Computed values

| Crystal | Functional | Mg phonon band center [cm^-1] | Ge phonon band center [cm^-1] |
|---|---|---|---|
| cubic Mg2Ge | DFT (r2SCAN) | 219 | 152 |